DFT results

r2SCAN meta-GGA gives the (0001) surface of IrCo2Al4 (R-3m) (6.5 Å film) a mean distance to the nearest neighbour of 2.449 Å, a distance between the film's outermost nuclei of 4.970 Å and a shortest distance between two atoms of 2.421 Å.
r2SCAN meta-GGA gives the (100) surface plane of AgBGeO₄ (I4̄, No. 82) (12.1 Å slab) a mean distance to the nearest neighbour of 1.626 Å, a distance between the film's outermost nuclei of 14.93 Å and a shortest distance between two atoms of 1.325 Å.
r2SCAN meta-GGA gives the (100) surface of TiPd2Sn (I4/mmm) (6.4 Å film) a mean distance to the nearest neighbour of 2.713 Å, a distance between the film's outermost nuclei of 4.721 Å and a shortest distance between two atoms of 2.657 Å.
HSE06+D3 predicts that a nanosheet of Hf₄SnS₁₀ (C2/m, No. 12) (thickness 1 layer) has a mean distance to the nearest neighbour of 2.523 Å, a height between the outermost atoms of 3.127 Å, a lattice constant a of 3.621 Å and a lattice constant b of 31.50 Å.
r2SCAN meta-GGA gives the (100) surface of Y2RhSn (P21/m) (11.6 Å film) a mean distance to the nearest neighbour of 2.788 Å, a distance between the film's outermost nuclei of 10.30 Å and a shortest distance between two atoms of 2.732 Å.
r2SCAN meta-GGA predicts that the (100) surface of PdAg3 (Pmmn) (7.0 Å film) has a mean distance to the nearest neighbour of 2.824 Å, a distance between the film's outermost nuclei of 4.691 Å and a shortest distance between two atoms of 2.801 Å.
r2SCAN+rVV10 predicts that a nanosheet of SiTe (P3̄m1, No. 164) (thickness 1 layer) has a mean distance to the nearest neighbour of 2.669 Å, a height between the outermost atoms of 4.474 Å and a lattice constant a of 3.857 Å.
r2SCAN meta-GGA gives the (010) surface plane of Ca₂Mg₃Au₂Ga (Cm, No. 8) (10.9 Å slab) a mean distance to the nearest neighbour of 2.789 Å, a distance between the film's outermost nuclei of 8.941 Å and a shortest distance between two atoms of 2.625 Å.
HSE06 hybrid DFT predicts that the (101̄0) surface plane of Cd₃SSe₂ (P6₃mc, No. 186) (11.0 Å slab) has a mean distance to the nearest neighbour of 2.559 Å, a distance between the film's outermost nuclei of 9.255 Å and a shortest distance between two atoms of 2.414 Å.
HSE06 hybrid DFT gives the (010) surface of MgBeCd2Te4 (Cm) (6.6 Å film) a mean distance to the nearest neighbour of 2.593 Å, a distance between the film's outermost nuclei of 5.021 Å and a shortest distance between two atoms of 2.376 Å.
r2SCAN meta-GGA gives the (100) surface plane of SrIn₈ (I4/mmm, No. 139) (19.6 Å slab) a mean distance to the nearest neighbour of 3.093 Å and a shortest distance between two atoms of 2.923 Å.
r2SCAN meta-GGA predicts that the (101̄0) surface plane of LaPdAg₂In₄ (R3̄m, No. 166) (4.0 Å slab) has a mean distance to the nearest neighbour of 2.800 Å, a distance between the film's outermost nuclei of 3.683 Å and a shortest distance between two atoms of 2.625 Å.
HSE06 hybrid DFT gives the (110) surface of LiMgN (F-43m) (8.8 Å film) a mean distance to the nearest neighbour of 2.090 Å, a distance between the film's outermost nuclei of 7.452 Å and a shortest distance between two atoms of 2.052 Å.
DFT (PBEsol) gives a thin (100)-oriented layer of SrAg₂GaS₄ (~10 Å thick, indexed on the ordered crystal's axes, outermost S replaced by O) a mean distance to the nearest neighbour of 2.221 Å, a height between the outermost atoms of 8.216 Å and a distance from a replaced site to the nearest atom of the rest of the film of 1.842 Å.
r2SCAN meta-GGA predicts that the (112̄0) surface plane of PdAuIn (R3̄m, No. 166) (4.4 Å slab) has a mean distance to the nearest neighbour of 2.694 Å, a distance between the film's outermost nuclei of 2.895 Å and a shortest distance between two atoms of 2.656 Å.
DFT (PBEsol) gives the (112̄0) surface plane of Ru₃Ir₃Co (R3m, No. 160) (5.3 Å slab) a mean distance to the nearest neighbour of 2.485 Å, a distance between the film's outermost nuclei of 3.711 Å and a shortest distance between two atoms of 2.410 Å.
DFT (PBEsol) predicts that the (0001) surface of CeBr3 (P63/m) (12.9 Å film) has a mean distance to the nearest neighbour of 2.933 Å, a distance between the film's outermost nuclei of 11.36 Å and a shortest distance between two atoms of 2.894 Å.
r2SCAN meta-GGA gives the (112̄0) surface plane of 4H-Ag (7.2 Å slab) a mean distance to the nearest neighbour of 2.807 Å, a distance between the film's outermost nuclei of 5.609 Å and a shortest distance between two atoms of 2.789 Å.
r2SCAN meta-GGA predicts that the (001) surface plane of MnGaGe (I4/mmm, No. 139) (11.5 Å slab) has a mean distance to the nearest neighbour of 2.611 Å, a distance between the film's outermost nuclei of 9.642 Å and a shortest distance between two atoms of 2.487 Å.
DFT (PBEsol) gives a (100) film of Pd4AgSn (about 8 Å thick (on the ordered crystal's own axes), with Au for the outermost Pd) a mean distance to the nearest neighbour of 2.779 Å, a height between the outermost atoms of 7.206 Å and a distance from a replaced site to the nearest atom of the rest of the film of 2.793 Å.
r2SCAN meta-GGA gives the (010) surface plane of Ti₃C₂O (C2/m, No. 12) (9.1 Å slab) a mean distance to the nearest neighbour of 2.067 Å, a distance between the film's outermost nuclei of 7.672 Å and a shortest distance between two atoms of 2.023 Å.
r2SCAN meta-GGA gives the (112̄0) surface plane of Sc₄Ag₂CuAl (R3̄m, No. 166) (9.5 Å slab) a mean distance to the nearest neighbour of 2.768 Å, a distance between the film's outermost nuclei of 7.528 Å and a shortest distance between two atoms of 2.671 Å.
r2SCAN meta-GGA predicts that the (001) surface plane of Co₈Cu (I4/mmm, No. 139) (3.5 Å slab) has a mean distance to the nearest neighbour of 2.404 Å, a distance between the film's outermost nuclei of 1.969 Å and a shortest distance between two atoms of 2.381 Å.
r2SCAN meta-GGA predicts that the (001) surface plane of RuGeSi (P4/nmm, No. 129) (10.7 Å slab) has a mean distance to the nearest neighbour of 2.489 Å, a distance between the film's outermost nuclei of 9.113 Å and a shortest distance between two atoms of 2.402 Å.